First-principles data

r2SCAN predicts that Te on the O site in α-quartz silica (spin state with total moment 2 μB for defect charge +2 and 1 μB for defect charge +1, metastable form of the defect at charge +1) (remark: one vibration describes it poorly; such values missed their lab check) has an effective phonon energy at charge +2, +2/+1 configuration coordinate of 50 meV, a SHR in charge state +1, from the geometry of charge state +2 of 38 and an effective phonon energy at charge +1, +2/+1 configuration coordinate of 35 meV.

r²SCAN+rVV10 predicts that the etch step *NbOF2 + *F → NbOF3(g) (the Nb is an adatom, and takes F from the terrace) on (110) surface of niobium carrying 3.3 F per nm² on the terrace (cell area 1.23 nm²) (remark: its electronic state is in doubt) has an interatomic Nb-F distance in the activated complex (bond made by the reaction) of 2.16 Å, a Nb-F distance at the transition state, a bond that the reaction breaks, shorter of two of 2.79 Å, a Nb-F distance at the transition state, a bond that the reaction breaks, longer of two of 3.49 Å and a ν_imag of the transition state (lower bound) of 67 cm-1.

r2SCAN predicts that Mg/Ge co-substituted wurtzite GaN with cation-site fractions of 8.33% Mg and 8.33% Ge (fully relaxed, single Ga40Mg4Ge4N48 SQS) (remark: not checked against measurements) has a static dielectric constant perpendicular to c at fixed strain of 9.68 and a static relative permittivity εr along c at constant strain of 10.75.

scalar-relativistic r²SCAN gives an isolated neutral Ca–Rh atom pair (lowest electronic state found, classical scattering, repulsive part of the potential, Rh projectile on a stationary Ca target, lab-frame energy) (remark: not checked against measurements) a nuclear stopping cross section at 357 eV of 538 eV Å², a nuclear stopping cross section at 1070 eV of 1030 eV Å², a nuclear stopping cross section at 3568 eV of 1920 eV Å² and a nuclear stopping cross section at 10703 eV of 2870 eV Å².

a collision-limit estimate on r²SCAN-D4//PBE0-D3(BJ) predicts that the gas-phase reaction Sc(OiPr)3 → Sc(OiPr)2 + OiPr (remark: not checked against measurements) has an upper-limit estimate of log10(k∞ / s⁻¹) at T = 200 °C of -31.9, an upper-limit estimate of log10(k∞ / s⁻¹) at T = 300 °C of -23.0 and an upper-limit estimate of log10(k∞ / s⁻¹) at T = 400 °C of -16.7.

TASK predicts that an As dangling bond (backed by one Al, one Ga and one In) with added F near the interface of Al2O3 on As-terminated In0.5Ga0.5As(001) (depth 0.8 Å in In0.5Ga0.5As from interface 2, between its lower As-terminated (001) face and Al2O3) (remark: one site in one model; a lower structure may be missing; the passivant doesn't stay bonded at the defect; the defect moves or rebonds away from this site; the same calculation in HSE06 missed its lab check) has an energy of the -1/-2 transition level relative to the valence-band edge of In0.5Ga0.5As of 0.34 eV.

HSE06 on r²SCAN geometries gives the recoil ejection of Al from the surface of bare α-Al2O3(1-102) (kick along the outward normal to the Al atom, which has 5 Al-O bonds to the surface and lies 0.41 Å below the highest atom, 1.22 nm² cell at 0 K) (remark: not checked against measurements) an unrelaxed removal energy of neutral Al (all atoms fixed) of 16.03 eV.

BEEF-vdW on rescaled rev-vdW-DF2 geometries gives one Ti atom filling a single Cu vacancy 1.0 Å beneath the Al-terminated (001) facet of CuAl2 (θ) (remark: the same calculation in rev-vdW-DF2 missed its lab check on pure metals) a Ti_Cu defect formation energy with chemical potentials from solid Ti and solid Cu of 0.53 eV and a segregation energy relative to the equivalent site 3.5 Å below the surface (negative if this site is favored) of -0.67 eV.

B2GP-PLYP-D3(BJ)//ωB97X-D3(BJ) predicts that gaseous Zn(NEtMe) (name: (ethylmethylamido)zinc) (remark: not checked against measurements; the ion is at best metastable) has an adiabatic IP of 7.17 eV.

rev-vdW-DF2 predicts that the reaction CHCHCHCH* + O* → CHCHCHC* + OH* on Mo(110) (remark: not checked against measurements) has a ΔEr (each adsorbed species calculated separately) of 0.76 eV.

PBEsol predicts that randomly distributed O interstitials in cubic ruthenium aluminide in #221 (6.1 defects per 100 lattice sites) has a typical nearest-neighbor distance d(O–O) of 3.93 Å, a typical separation of O from its nearest Al neighbour of 1.82 Å, a typical separation of O from its nearest Ru neighbour of 2.14 Å, a typical nearest-neighbor distance d(Al–Al) of 2.90 Å, a typical separation of Al from its nearest Ru neighbour of 2.56 Å and a typical nearest-neighbor distance d(Ru–Ru) of 2.94 Å.

PBEsol on r²SCAN+rVV10 geometries gives a free-standing (01-11) film of 6 cation layers cut from hexagonal (P-3m1) La2O3 (planes indexed in a 3.9 × 3.9 × 6.1 Å lattice, (2×1) surface mesh, loading of 3 H2O/55 Å² on each face) (remark: not checked against measurements; sensitive to the arrangement of H) an absolute electrostatic potential energy difference between the vacuum regions on either side of the slab of 0.00 eV.

PBE0-D3(BJ)//ωB97X-D3(BJ) predicts that dissociative ionization of gas-phase MoOFCl by electron impact to give MoOCl⁺ + F + 2e⁻ (remark: not checked against measurements) has a thermochemical threshold Eth(0 K) of 13.84 eV.

r²SCAN+rVV10 on rescaled rev-vdW-DF2 geometries predicts that Ge-substituted Pt(111) (one host atom replaced in the top layer) (remark: the same calculation in rev-vdW-DF2 missed its lab check on pure metals) has a Ge_Pt defect formation energy with chemical potentials from solid Ge and solid Pt of -1.41 eV and a segregation energy relative to the equivalent site 4.6 Å below the surface (negative if this site is favored) of -0.49 eV.

HSE06 predicts that In on the Si site in beta-silicon nitride (q = -1) (remark: its small supercell probably lowers the symmetry) has an on-site spring constant k_min of indium in the most compliant direction of 21.1 eV/Å², a middle eigenvalue of the on-site force-constant matrix of In of 24.4 eV/Å² and a maximum principal value of the onsite force-constant tensor Φii of the indium atom of 29.6 eV/Å².

PBEsol gives a V_O defect in the TaN(001)–a-Al2O3–TaN(001) sandwich (1.9 Å from the outermost atomic plane of the electrode at interface 1, coordinated by 2 Al and 1 Ta, 8.0×10¹³ cm⁻²) (remark: one site in one model; includes a wider rearrangement of the stack; another form of the defect shifts it differently; only its sign was checked against measurements) a ΔΦB,n (> 0 when the effective work function increases) of 0.32 eV.

HSE06-D3(BJ)//r²SCAN+rVV10 gives the reaction SbH3(g) → SbH2* + H* (dissociative adsorption) at two top atoms that surface each other across a trough (bare Si and bare Si) on Si(110) surface with its remaining dangling bonds terminated by H (surface supercell of 1.25 nm²) (remark: not checked against measurements) an energy of reaction, from isolated reactants to product of -2.91 eV.

r²SCAN+rVV10 predicts that H2O/Ge(111):H, with each top-layer Ge bonded to a single H (adsorbed as the whole molecule, 0.80 per square nanometre) has a shortest non-bonded adsorbate O to surface H distance of 2.63 Å and a largest Δr(O–H) upon adsorption of 0.002 Å.

r²SCAN on r²SCAN+rVV10 geometries predicts that one HF molecule in organosilicate glass (SiCOH) with CH3/Si = 2/3 (Si27C18O45H54 model) (at the bottleneck in one periodic cell, closest contact 2.20 Å between H of the gas and H of the glass, opening centred 2.43 Å from the nearest atom of the undisturbed structure) (remark: not checked against measurements; the glass is a bond-switching model; a lower path may be missing) has a permeation energy barrier ΔE_perm (top of the easiest pathway through the glass, with the free gas as zero) of -0.12 eV and an Ea for diffusion (highest transition state on the easiest route through the glass vs. the most stable site) of 0.35 eV.

PBEsol predicts that GaAs in F-43m (in tension along [211], other stresses relaxed) has a true tensile stress at 1% strain of 1.11 GPa, a true tensile stress at 2.5% strain of 2.74 GPa, a true tensile stress at 5% strain of 5.27 GPa, a true tensile stress at 7.5% strain of 7.57 GPa, a true tensile stress at 10% strain of 9.53 GPa and a true tensile stress at 12.5% strain of 11.1 GPa.

r²SCAN+rVV10 gives Ca/Hf co-substituted wurtzite GaN with cation-site fractions of 16.7% Ca and 16.7% Hf ((0001) film, +2% biaxial strain, one Ga32Ca8Hf8N48 SQS, single-domain) (remark: not checked against measurements) a piezoelectric constant e33 of 1.90 C m⁻², a piezoelectric constant e31 of -0.38 C m⁻², a piezoelectric constant e15 of -0.17 C m⁻² and an e31,f of -1.41 C m⁻².

rev-vdW-DF2 predicts that BOC(CH3)(CHC(CH3)(O)) adsorbed on Ru(10-11) has a shortest interfacial B–Ru bond, adsorbate B to surface Ru of 2.20 Å, a shortest interfacial C–Ru bond, adsorbate C to surface Ru of 2.14 Å, a shortest interfacial O–Ru bond, adsorbate O to surface Ru of 2.13 Å, a B–O bond distance in the adsorbate of 1.40 Å, a max. O-C bond length (adsorbate) of 1.45 Å and a r_max(C–C), adsorbate-internal bonds of 1.51 Å.

scalar-relativistic ωB97M-V gives an isolated pair of neutral I and Ba atoms (lowest electronic state found, head-on collision, by centre-of-mass energy) (remark: not checked against measurements) a closest-approach distance at 1000 eV of 0.753 Å and a closest-approach distance at 3000 eV of 0.539 Å.

RPBE//r²SCAN+rVV10 predicts that the ligand transfer O* + NbF5 → O-NbF4* + F*, which hands F to a top Ti atom (originally bonded to 5 O) on adsorbate-free rutile-type TiO2(110) (cell area 1.15 nm²) (remark: not checked against measurements; sensitive to the slab's thickness) has an adsorption energy E_ads prior to reaction, with negative values for exothermic adsorption of 0.04 eV, a reaction energy referenced to the separated reactants of -0.28 eV and an E_rxn at the lowest-energy site found, separated reactants → product of -0.64 eV.